Crystal	Symmetry	System	Theory	Volume [Å³ per atom]
WMo₂	P3̄m1, no. 164	biaxial ε_∥ = -1%, (0001) plane	PET-MAD-S 1.6 (machine-learned potential)	15.7